Q: What does RPA@r²SCAN give for Al3GaC2O2 (Fmm2)?
A: The formation energy referenced to the P$\bar{4}$m2 phases of Al$_2$CO and Ga$_2$CO is -10.52 meV atom⁻¹.